DFT results

## MoRh6Zn5 [Cmmm, orthorhombic]
r2SCAN results
ρλ along the worst axis: 24.5 ×10⁻¹⁶ Ω m²